Calculated properties

Pb8Zr4Ti3SnO24 (space group I4mm, tetragonal), (101) surface by DFT (r2SCAN) (remark: perhaps lowered by a distortion) -> surface energy 1.01 J/m²